Calculated properties

Q: What does HSE06 hybrid DFT give for Al on Si's site near the interface of SiO2 on the polar faces of Al0.25Ga0.75N (1.9 Å into the amorphous SiO2 from interface 2, the N face, (000-1), of Al0.25Ga0.75N against SiO2, at a site bonded to 1 N + 3 O) (remark: one site in one model; this method missed its lab check)?
A: The transition level above valence band of Al0.25Ga0.75N (0/-1) is 1.31 eV, the transition level below conduction band of Al0.25Ga0.75N (0/-1) is 2.41 eV, the transition level above valence band of amorphous SiO2 (0/-1) is 2.16 eV and the transition level below conduction band of amorphous SiO2 (0/-1) is 5.31 eV.